First-principles data

crystal	symmetry	system	functional	remark	result
single interstitial Li atom in a-MgAl2O4	-	charge +1, mean over cells	r2SCAN meta-GGA	a learned potential made the glass	Bader charge of Li (at the start of migration) 0.90 e; net spin moment (at the start of migration) 0 μB; distance from Li to its nearest atom (at the start of migration) 1.94 Å; strain energy of the glass (at the start of migration) 0.72 eV
5-atom Ti nanocluster on ML h-BN	-	unreacted with the surface	rev-vdW-DF2	the same calculation in r2SCAN+rVV10 missed its lab check	energy of the heaped or upright form less the flat-lying form 0.00 eV
non-crystalline In-Zn oxide of metal composition In:Zn = 1:5	-	O atom (bonded to 4 Zn; 3.25 Å from the defect) at an O vacancy holding two H (charge +2; as one H on metal and a hydroxyl; the missing O was bonded to 3 In; nearest metals In at 2.1 Å, In at 2.2 Å, In at 2.9 Å, Zn at 3.5 Å and In at 3.6 Å)	HSE06 on r2SCAN geometries	such values missed their lab check; a learned potential made the glass	quadrupole coupling C_Q of ¹⁷O -2.03 MHz
wurtzite gallium nitride	P6_3mc, No. 186	N_i defect, charge +1, spin 1, about Cs symmetry, nucleus: Ga with 4 N at 1.90 to 1.96 Å, 1.96 Å from the atom with the most spin	DD-PBE0 on HSE06 geometries	the isotropic part lacks core polarization	isotropic ⁶⁹Ga hyperfine coupling a 53.0 MHz; axial ⁶⁹Ga hyperfine coupling b (A∥ = a + 2b) 11.8 MHz
Ca atom adsorbed on Ca/Si-terminated CaSi2(11-20) (R-3m phase)	-	top atoms shifted to the lowest form found in the cut's own cell	DFT (PBEsol)	not checked against measurements; its lowest form is Si vacancy plus Si adatom plus Ca adatom; may include the magnetism of the slab's underside; uses lower magnetic states in which it wasn't relaxed; this form of the face wouldn't be stable in equilibrium	effective formation energy (against the bulk, stoichiometric crystal at 300 °C) 0.56 eV
a free-standing (011) film of 6 cation layers cut from polar orthorhombic (Pca21) HfO2	-	polar axis c, with 3 H2O taken up on each face and 1 × (H⁺ taken off on the positive face and H⁺ added on the negative face) per 37 Å² cell	r2SCAN+rVV10	not checked against measurements	mean bond length of O bound to 3 cations (at the polarization's negative face) 2.10 Å; mean Bader charge of O bound to 3 cations (at the polarization's negative face) -1.31 e; mean bond length of OH bound to 1 cation (at the polarization's negative face) 2.07 Å; mean Bader charge of OH bound to 1 cation (at the polarization's negative face) -0.67 e; mean bond length of OH bound to 2 cations (at the polarization's negative face) 2.20 Å; mean Bader charge of OH bound to 2 cations (at the polarization's negative face) -0.71 e
non-crystalline In–Ga–Zn oxide with [In]:[Ga]:[Zn] = 4:2:3	-	O atom (bonded to 1 In, 1 Ga and 1 Zn; 3.92 Å from the defect) at interstitial H (charge -1; as a hydroxyl; nearest metals Zn at 2.3 Å, Zn at 2.3 Å, Zn at 2.5 Å, In at 2.7 Å and In at 3.1 Å)	r2SCAN meta-GGA	not checked against measurements; a learned potential made the glass; it may ionize in a larger cell; metals trap two of the electrons, and in HSE06 such forms are almost never as stable as charge +1; without the cell's charged background, about 0.2 eV higher per unit of positive charge; with the core hole its sign may differ	initial-state O 1s binding-energy shift (relative to its element's mean in the defect-free film) -0.58 eV; initial-state O 1s binding-energy shift (relative to the same atom without the defect) -0.23 eV
cubic aluminum phosphide	-	B_i defect	DD-RSH-CAM	a lower state may be missing; this method missed its lab check	highest stable charge 3 e; lowest stable charge -1 e
gas-phase protolysis Rh(C2H4)2(acac) + CH3OH → Rh(C2H4)2(CH3O) + Hacac	-	Hacac: acetylacetone (enol), acac: acetylacetonate	ωB97X-D3(BJ)	-	reaction entropy at 298 K and 1 bar 36.0 J/(mol K); zero-point contribution to the reaction enthalpy -5.4 kJ/mol
the gas-phase dissociative ionization e⁻ + HMe-amd → CH3NCCH3 + NHMe⁺ (rearranged) + 2 e⁻	-	parent molecule: N,N'-dimethylacetamidine	ωB97M-V//ωB97X-D3(BJ)	-	thermochemical threshold energy at 0 K 9.85 eV
the transition state of the gas-phase oxidative addition Ru(CH2CHCHCH2)(CO)2 + NH3 → RuH(CH2CHCHCH2)(NH2)(CO)2	-	singlet path	ωB97X-D3(BJ)	-	N-H distance (breaking bond) 1.65 Å; N-H Mayer bond order (breaking bond) 0.31; Ru-N distance (forming bond) 2.16 Å; Ru-N Mayer bond order (forming bond) 0.65; Ru-H distance (forming bond) 1.59 Å; Ru-H Mayer bond order (forming bond) 0.60
Zn and W co-doped wurtzite GaN (25% and 8.33% of cation sites, respectively)	-	stress-free, one quasi-random Ga32Zn12W4N48 cell	r2SCAN+rVV10	-	density 6.523 g/cm³
the reaction Ir(EtCp)(cod)* → Ir(EtCp)* + cod* on Ir(111) precovered with 5.0 O per nm²	-	1.61 nm² cell, cod: 1,5-cyclooctadiene	harmonic transition-state theory on rev-vdW-DF2	this method missed its lab check on clean surfaces' barriers; the barrier may be too high, as the path starts above the reactants' lowest state; any barrier to entering the layer is left out; DFT didn't follow the whole path; may be too fast, as any rise to the separated fragments isn't counted	log10 of the reaction probability per collision from the gas (300 °C, if the layer doesn't block it) -7.1
dissociative ionization of gaseous HfF by electron impact to form Hf⁺ + F + 2 e⁻	-	-	B2GP-PLYP-D3(BJ)//ωB97X-D3(BJ)	not checked against measurements; includes a large, rough spin-orbit shift; an atom's spin-orbit lowering may be too small	thermochemical threshold energy at 0 K 13.37 eV
Hf dopant on the Al sublattice at the (21-30)-plane 180° domain wall in wurtzite AlN	-	an IDB* with a kink every 2½ cells, whose step moves those kinks, at +4% biaxial strain across the polar axis, charge +1, one defect per 83 Å² of wall	LDA on r2SCAN+rVV10 geometries	not checked against measurements	barrier for the same area of wall without the defect 0.598 eV
adsorption structure of ZrCl4 on bare, non-hydroxylated β-Mo2N(001)	-	coverage 0.69 per nm², intact	vdW-DF2	the surface is metastable, as it has a lower form	shortest bond from adsorbate Zr to surface Mo 3.04 Å
tetragonal (P42/nmc) phase of HfO2 doped with Sr on 3.12% of cation sites, with 1.56% of the O sites vacant for charge compensation	-	clamped to the polar phase's (001) plane at -2% biaxial strain, in its own lowest orientation, one quasi-random Hf31SrO63 cell	DFT-LDA	the same calculation in r2SCAN+rVV10 missed its lab check; the tetragonal cell is distorted, and is tetragonal only on average	energy relative to the polar Pca21 film 38.2 meV per formula unit
CH3CC* dissociation into CH2CC* + H* on ScSi(010) (Sc/Si termination, c < a < b setting)	-	-	optB88-vdW//rev-vdW-DF2	not checked against measurements	reaction energy (each species adsorbed separately) -0.22 eV
silicon-I	-	Mo_i defect, neutral, 1e20 defects/cm³, 300 K, relaxation-time approximation	HSE06 (partly with r2SCAN force constants) + T-matrix and Boltzmann transport	the same calculation in r2SCAN missed its lab check; from a small supercell, whose images affect the defect strongly	phonon frequency (below which 50% of the heat is carried) 1.4 THz; phonon mean free path (below which 50% of the heat is carried) 1600 nm
C3H7NO3(aq)	-	singlet, protonated at alcohol O and amine N; ligand, in any protonation state: L-serinate	ωB97M-V/SMD//B3LYP-D4 with 12 explicit outer waters	-	mean total intrinsic atomic orbital charge on the outer waters -0.08 e
gas-phase dissociative electron attachment e⁻ + Ga(allyl)Me2 → Ga(allyl)Me⁻ + CH3	-	-	CCSD(T)//ωB97X-D3(BJ)	not checked against measurements	thermochemical threshold energy at 0 K 1.87 eV
nickel monoaluminide	Pm-3m, No. 221	suspended (110)-oriented film, 3.04 nm in thickness,, 15 atomic layers, with 8.6 H atoms/nm² adsorbed in an ordered layer on the top face	RPBE on rescaled r2SCAN geometries	this method missed its lab check on elements' work functions	work function (mean of the top and bottom faces) 4.45 eV
clean W(110) surface	-	C atom (in C8H13Pt; bonded to H and 2 C, and to 2 W of the surface; one of 2 alike) of reacted Pt(MeCp)Me3 (split into C8H13Pt (on W) and CH3 (on W)), coverage 0.88 per nm²	r2SCAN+rVV10	other products may be lower	bond length C-H 1.14 Å; shortest bond length C-C 1.49 Å; longest bond length C-C 1.50 Å; shortest bond length C-W (to the surface) 2.22 Å; longest bond length C-W (to the surface) 2.41 Å; height above the adsorbate-free surface's top heavy atom 2.0 Å
gas-phase reaction TiCl4(py) → TiCl4 + pyridine	-	py: pyridine	a collision-limit estimate on r2SCAN-D4//PBE0-D3(BJ)	not checked against measurements; at the collision or kT/h limit	log10 of an upper bound on the high-pressure rate constant in s⁻¹ (400 °C) 13.1
amorphous SiO2 with 4.1 OH/nm²	-	reaction O-H* + Ru(EtCp)(dmpd) → O-Ru(EtCp)* + Hdmpd (Ru(EtCp)(dmpd) = (2,4-dimethylpentadienyl)(ethylcyclopentadienyl)ruthenium) at a full inhibitor layer of acetic acid (bound by AcOH + OH* → C2H3O2* + H2O; 3.4 per nm²), 1.45 nm² cell, gas at 10 Pa	transition-state theory on r2SCAN+rVV10	not checked against measurements; from a constrained structure, not a true saddle; one patch of a glass that a learned potential made; the slab has a lower form; with estimated vibrations	log10 of the reverse rate constant in s⁻¹ (250 °C) 10.6; log10 of the reaction probability per collision (250 °C) -15.5
AlF3 adsorbed on Rh(111)	-	-	detailed balance with unit sticking on optB88-vdW//rev-vdW-DF2	the same calculation in rev-vdW-DF2 missed its lab check on binding energies	log10 of the desorption rate constant in s⁻¹ (200 °C) 2.6; log10 of the desorption rate constant in s⁻¹ (300 °C) 4.9; log10 of the desorption rate constant in s⁻¹ (400 °C) 6.4
amorphous InGaZnO4 of low density (5.24 g/cm³)	-	Ga atom (with a share of the trapped electrons; neighbours O at 1.88, 1.90 and 1.96 Å; nearest metal Zn at 2.51 Å; 1.62 Å from the defect) at an O vacancy (charge 0; the missing O was bonded to 2 In, 1 Ga and 1 Zn; nearest metals Ga at 1.6 Å, Zn at 1.7 Å, In at 2.5 Å, In at 3.2 Å and Ga at 3.8 Å)	r2SCAN meta-GGA	such values missed their lab check; a learned potential made the glass	quadrupole coupling C_Q of ⁷¹Ga -20.6 MHz; field-gradient asymmetry η 0.60
CHCHCHCHCHO* + O* → CHCCHCHCHO* + OH* step on the (110) surface of Mo	-	-	optB88-vdW//rev-vdW-DF2	the same calculation in rev-vdW-DF2 missed its lab check	activation barrier from the separately adsorbed reactants 1.76 eV
the transition state of the gas-phase oxygen transfer Co(CO)2(NO) + N2O → CoO(CO)2(NO) + N2	-	triplet path, step 1 of 2	ωB97X-D3(BJ)	spin-contaminated	magnitude of the imaginary frequency 267 cm-1; total Hirshfeld charge on the first reactant's atoms 0.41 e; net spin population on the first reactant's atoms 1.11
amorphous In-Ga-Zn oxide (In:Ga:Zn = 1:1:4)	-	O atom (neighbours Ga at 1.87 Å (which has 4 O), Zn at 1.98 Å (3 O), Zn at 2.01 Å (5 O), Zn at 2.15 Å (4 O); 2.55 Å from the defect) at an O vacancy holding one H (charge +1; as H on metal; the missing O was bonded to 1 In and 3 Zn; nearest metals Zn at 1.9 Å, Zn at 1.9 Å, Zn at 1.9 Å, In at 2.4 Å and Zn at 3.4 Å)	r2SCAN meta-GGA	such values missed their lab check; a learned potential made the glass; the sign means little, as η is near 1	quadrupole coupling C_Q of ¹⁷O -3.56 MHz; field-gradient asymmetry η 0.93
an O vacancy with added F near the interface of amorphous HfO2 on amorphous In2O3	-	2.0 Å into the amorphous HfO2 from interface 1	HISS	one site in one model; shallow levels aren't counted	stable charge across the gap of amorphous In2O3 1 e
Y–O bond cleavage in Y(OH)F(H2O)-OY(OH)2(H2O) (a cluster model of Y2O3) by OH⁻ in aqueous solution	-	3 further explicit waters, etchant at 1 mol/L, hydrolysis	PBE0-D3(BJ)/SMD//B3LYP-D4	this method missed its lab check; the change with temperature is unreliable; the metal has fewer neighbors than in many solids, so may react far more easily than its film; the metal may hold too few waters; ωB97M-V's barriers on metals are below measured ones; forms with a further bridge, which can be much lower, were left out	log10 of the Eyring rate per bond in s⁻¹ (80 °C, 1 mol/L of etchant) 8.0